{"compound": "In-Ga-Zn oxide (amorphous, 4:1:1 metal atomic ratio)", "system": "O atom (bonded to 3 In and 1 Ga; 3.92 Å from the defect) at interstitial H (charge -1; as a hydroxyl; nearest metals In at 2.5 Å, Zn at 2.6 Å, In at 2.7 Å, In at 2.7 Å and In at 3.0 Å)", "method": "r2SCAN meta-GGA", "remark": "not checked against measurements; a learned potential made the glass; it may ionize in a larger cell; metals trap two of the electrons, and in HSE06 such forms are almost never as stable as charge +1; without the cell's charged background, about 0.2 eV higher per unit of positive charge; with the core hole its sign may differ", "initial-state O 1s core-level shift (CLS) from the mean O binding energy in the defect-free film [eV]": -0.17, "initial-state chemical shift of the O 1s XPS binding energy from the same atom's defect-free value [eV]": -0.18}
{"compound": "Sn-doped wurtzite Zn0.67Mg0.33O with Sn on 4.17% of cation sites and charge-compensating vacancies on 4.17% of cation sites", "system": "stress-free, one quasi-random Zn28Mg16Sn2O48 cell, single domain", "method": "r²SCAN+rVV10", "remark": "not checked against measurements", "e31 [C/m2]": -0.48, "e15 [C/m2]": -0.38, "piezoelectric stress constant e31,f of a clamped thin film [C/m2]": -2.33}
{"compound": "α-Co", "system": "vacancy-mediated Mg diffusion on the Co sublattice, path: the lowest for long-range travel", "method": "RPBE", "remark": "a rival form or path lies close; this method missed its lab check", "diffusion barrier at -1.5% volume change under isotropic (hydrostatic) strain [eV]": 1.016, "diffusion barrier at +1.5% volume change under isotropic (hydrostatic) strain [eV]": 0.955, "E_m at -2% biaxial (001) in-plane strain [eV]": 1.002, "E_m at +2% biaxial (001) in-plane strain [eV]": 0.963, "migration energy at -1% strain under uniaxial stress along [100], most favorable orientation [eV]": 0.950, "migration energy at +1% strain under uniaxial stress along [100], most favorable orientation [eV]": 0.951}
{"compound": "indium zinc oxide (amorphous, 2 In per 1 Zn)", "system": "O atom (bonded to 3 In and 1 Zn; 3.72 Å from the defect) at interstitial H (charge -1; as a hydroxyl; nearest metals In at 2.5 Å, In at 2.8 Å, In at 2.8 Å, In at 3.1 Å and In at 3.4 Å)", "method": "LAK on r²SCAN geometries", "remark": "such values missed their lab check; a learned potential made the glass; metals trap two of the electrons, and in HSE06 such forms are almost never as stable as charge +1; includes a lasting rearrangement of the glass; the sign means little, as η is near 1", "¹⁷O quadrupolar coupling constant C_Q [MHz]": -2.31}
{"compound": "Ag", "space_group": "Fm-3m", "system": "vacancy-mediated jump of one Re solute atom into an adjacent vacant Ag site, 2.9 Å jump with fractional vector 0, 0.5, 0.5", "method": "DFT (PBEsol)", "remark": "not checked against measurements; sensitive to the k-points; not relaxed in its magnetic state", "forward hop barrier [eV]": 1.17}
{"compound": "silver substituted for one ruthenium atom 2.2 Å beneath the CsCl-type RuSi(110) surface terminated by both ruthenium and silicon", "method": "r²SCAN+rVV10 on rescaled rev-vdW-DF2 geometries", "remark": "the same calculation in rev-vdW-DF2 missed its lab check on pure metals; reference state: run without spin, though it may be magnetic", "energy change on moving the impurity to this site from an equivalent site 4.2 Å below the surface [eV]": -0.73}
{"compound": "ALD surface step NH3* + F* → NH2* + HF* on Mo(110) with 10.7 nm⁻² of preadsorbed F", "system": "1.12 nm² cell", "method": "r²SCAN+rVV10//rev-vdW-DF2", "remark": "the same calculation in rev-vdW-DF2 missed its lab check on clean surfaces' barriers; the layer rearranges into a higher form than its reference, and a lower one may exist; the layer has a lower arrangement that the search missed", "E_act vs. separately adsorbed reactants [eV]": 1.14}
{"compound": "gallium zinc oxide (amorphous, 1 Ga per 5 Zn)", "system": "O atom (neighbours Zn at 1.92 Å (which has 4 O), Zn at 1.93 Å (3 O), Zn at 2.00 Å (4 O), Zn at 2.03 Å (3 O); 2.46 Å from the defect) at an O vacancy holding one H (charge +1; as H on metal; the missing O was bonded to 4 Zn; nearest metals Zn at 1.7 Å, Zn at 2.1 Å, Zn at 2.7 Å, Zn at 2.7 Å and Ga at 3.2 Å)", "method": "LAK on r²SCAN geometries", "remark": "such values missed their lab check; a learned potential made the glass", "¹⁷O quadrupolar coupling constant C_Q [MHz]": -1.96, "asymmetry parameter of the nuclear quadrupole interaction": 0.50}
{"compound": "amorphous SiO2 surface at a coverage of 4.1 Si-CH3 groups per nm²", "system": "Si atom (in Cl3Si; bonded to 3 Cl, and to O of the surface) of reacted SiCl4 (split into Cl3Si (on O) and Cl (on Si)), coverage 0.69 per nm²", "method": "HSE06 ΔSCF on r²SCAN+rVV10 geometries", "remark": "not checked against measurements; one small patch, and a learned potential made the glass; other products may be lower", "E_B(Si 2p3/2) − E_B(Si 2p3/2 of Si bonded to 4 Cl in gas-phase SiCl4) [eV]": -1.56}
{"compound": "gas-phase dissociative electron attachment e⁻ + SnMe2(iPr) → SnMe(iPr) + CH3⁻", "method": "PBE0-D3(BJ)//ωB97X-D3(BJ)", "remark": "not checked against measurements", "minimum energy thermochemically required for the reaction at 0 K [eV]": 1.83}
{"compound": "gas-phase reaction BiMe2(NHMe) → BiMe2 + NHMe", "method": "PBE0-D3(BJ)", "Bi-N bond length to the leaving ligand in the reactant [Å]": 2.146, "Wiberg-Mayer bond order to the leaving group (total)": 0.86, "relaxed stretching force constant of the bond being broken [N/m]": 208, "QTAIM charge of the leaving ligand in the reactant [e]": -0.48, "ΔE_elec for dissociation into unrelaxed fragments [kJ/mol]": 221}
{"compound": "amorphous In-Ga-Zn oxide (In:Ga:Zn = 2:1:1)", "system": "O atom (neighbours Ga at 1.80 Å (which has 4 O), Ga at 1.81 Å (4 O), In at 2.60 Å (6 O)), defect-free, quenched sample 2", "method": "LAK ΔSCF on r²SCAN geometries", "remark": "not checked against measurements; a learned potential made the glass", "XPS chemical shift ΔE_b of the O 1s level relative to its mean in the defect-free film [eV]": 0.13}
{"compound": "h-BN", "space_group": "P63/mmc", "system": "interstitial Ag", "method": "G₀W₀@r²SCAN + r²SCAN+rVV10 relaxation energies", "remark": "a lower state may be missing; less sure for a partly filled d or f shell; the host's gap may be too narrow; not converged with the cell's size; not checked against measurements", "(+/0) donor level above the valence band [eV]": 4.37, "(0/−) acceptor level above the valence band [eV]": 4.70}
{"compound": "aqueous conversion of [Zn(C3H2O4)(OH)(H2O)3]⁻ (distorted trigonal bipyramidal, singlet, ligand bound by 1 carboxyl O) to [Zn(C3H2O4)(OH)(H2O)2]⁻ (tetrahedral, singlet, ligand bound by 1 carboxyl O)", "system": "balanced by liquid water; ligand, in any protonation state: malonate", "method": "ωB97M-V/SMD//B3LYP-D4 with no outer waters", "remark": "not checked against measurements", "standard Gibbs free energy change at 25 °C [kJ/mol]": -6.8}
{"compound": "diamond-cubic Ge", "space_group": "Fd-3m", "system": "single vacancy, at the measured lattice, charge -1, spin 1/2, about Cs symmetry, nucleus: Ge with 4 Ge at 2.45 to 2.49 Å, 2.49 Å from the atom with the most spin, mean of 2 alike", "method": "HSE06 hybrid DFT", "remark": "probably depends on the cell's size; sensitive to the k-mesh", "atomic spin population (Voronoi partitioning) [electrons]": 0.043, "s-projected spin magnetization within the atom's PAW sphere [electrons]": 0.002, "l = 1 component of the spin population in the atom's PAW sphere [electrons]": 0.018, "N_d↑ − N_d↓ in the atom's PAW sphere [electrons]": 0.003}
{"compound": "β-Ga2O3", "space_group": "C2/m", "system": "vacancy of O next to a vacancy of O, on the O site with 3 Ga neighbours at a mean 1.87 Å and the O site with 3 Ga neighbours at a mean 1.87 Å, net spin 1 μB at charge +1 and 0 μB at charge 0, in a metastable form at charge +1", "method": "HSE06 hybrid DFT", "remark": "one charge is never the lowest (negative U); such energies were too low in their lab check", "vertical luminescence energy for conduction-band electron capture, initial defect charge +1 [eV]": 0.88, "optical ionization energy (vertical) for electron detrapping from charge 0 [eV]": 3.44}